Simulation summary

Calculations on a neutral Zn vacancy (site 2 of 2) in Cd2ZnS3 (Cm) (36-atom cell) with PBEsol+D3(BJ) (remark: doubtful: the moment doesn't fit the electron count, so bands are partly filled on this k-mesh) yield a total spin magnetic moment of the cell of 0.979 Bohr magnetons and a highest spin moment of any atom of 0.119 Bohr magnetons.
With optB86b-vdW, we obtain for Ag$_3$BiTe$_4$ (No. 31) a N(E) within ~0.4 eV of E$_F$ of 0.632 states/eV per atom.
With r2SCAN, we obtain for Cl substituting for N (site 2 of 3) in Hf3Zr4N7 (R3) (1 in 14) (remark: doubtful) a substitution energy E$_{sub}$ of 4.3 eV.
Calculations on La3Y5ScGa6 (F222) with PET-MAD-S 1.6 (machine-learned potential) yield a compression modulus of 54 GPa.
With LDA, we obtain for a neutral Se interstitial in Zn3S2Se (P3m1) (24-atom cell) a calculated largest spacing between adjacent energy levels near the Fermi level of 0.831 eV and a calculated E$_{gap}$ (HOMO-LUMO) of 0.831 eV.
With r2SCAN+D3(BJ), we obtain for Se$_3$S$_5$ (No. 1) a shear modulus (VRH average) of 8.88 GPa, a Hill Young's modulus E$_H$ of 22.11 GPa, a highest Gamma-point phonon wavenumber of the calculated cell of 542.7 cm-1, a mixing enthalpy (reference states: Se and S, both in space group C2/c) of 26.97 meV atom⁻¹ and a ν (Hill average) of 0.245.
With r2SCAN, we obtain for the (100) Ba$_2$ScO$_4$ surface (No. 139) (6.2 Å slab) an avg. NN distance r$_{NN}$ of 2.248 Å, a film thickness t from the outermost nuclear positions of 4.322 Å and a smallest interatomic separation of 2.015 Å.
With HSEsol, we obtain for neutral $\mathrm{V_{Ga}}$ (5-fold site) in SrAu$_2$Ga$_2$ (No. 129) (simulation box of 30 atoms) a N(E) within ~0.4 eV of E$_F$ of 0.373 states/eV per atom.
Calculations on A15 V$_3$Sn (No. 223) with PBEsol+SOC yield a N(E) within ~0.4 eV of E$_F$ of 1.395 states/eV per atom.
With HSE06, we obtain for neutral $\mathrm{Zr_{Hf}}$ in HfZrTi$_2$Si$_8$ (No. 25) (simulation box of 48 atoms) a N(E) within ~0.4 eV of E$_F$ of 0.215 states/eV per atom.
With HSE06, we obtain for the (100) Li$_2$BaGeO$_4$ surface (No. 121) (13.4 Å slab) a specific surface energy of 0.8 J/m².
Calculations on the (10-10) Nb$_2$Cu$_3$Al surface (No. 194) (8.5 Å slab) with r2SCAN yield a calculated energy gap of 0.0 eV.
With optPBE-vdW, we obtain for the (001) HfTiGe surface (No. 139) (14.7 Å slab) a N(E) within ~0.2 eV of E$_F$ of 0.924 states/eV per atom.
Calculations on Mo substituting for Nb (site 1 of 2) in Ti5Nb3N8 (P-1) (1 in 6) with AM05 yield a N(E) within ~0.4 eV of E$_F$ of 0.431 states/eV per atom.
With rMS-RPBEl, we obtain for the (001) AuCuIn surface (No. 139) (6.8 Å slab) (remark: doubtful) an E$_{vac}$ − E$_F$ of 4.1 eV.
Calculations on a neutral Xe interstitial in Sr2CaIr (Pnma) (32-atom cell, from the pure elements) with r2SCAN yield an energy of formation of 3.3 eV.
With HSE06, we obtain for $\mathrm{Y_{Sc}}$ (site 2 of 3) in B-type scandia (substituted fraction x = 1/18) (remark: doubtful: it includes the strain energy of another functional's geometry) a substitution energy E$_{sub}$ of 0.1 eV.
With r2SCAN, we obtain for $\mathrm{Al_{B}}$ in RaB$_2$PbO$_6$ (No. 148) (substituted fraction x = 1/8) a cell length a of 5.137 Å, a c of 18.80 Å, an average bond length at the dopant site (3 nearest neighbors) of 1.782 Å and a change in cell volume per atom of 0.516 %.
Calculations on As substituting for Si (3-fold site) in Hf2Ni2Si3 (P21/m) (1 in 12) with PBEsol yield a N(E) within ~0.4 eV of E$_F$ of 0.429 states/eV per atom.
With PET-OMAD-S (machine-learned potential), we obtain for Sr$_2$PtNiO$_6$ (No. 148) (remark: without LO-TO splitting) an ω$_{max}$(Γ) of 584 cm-1.
With PBEsol, we obtain for the (110) V$_2$Pd$_3$ surface (No. 139) (3.8 Å slab) an E$_{vac}$ − E$_F$ of 4.6 eV.
With PBEsol, we obtain for the (11-20) surface of Cs2AgAuTe2 (P-6m2) (4.7 Å film) a conduction band minimum below the vacuum level of 1.9 eV.
Calculations on Cu substituting for Ni in Ni2In3 (P-3m1) (1 in 12) with r2SCAN yield a substitution energy E$_{sub}$ of 0.4 eV.
With r2SCAN+D3(BJ), we obtain for a 2D form of DySBr (No. 59) (2 ML) a valence band maximum below the vacuum level of 6.7 eV.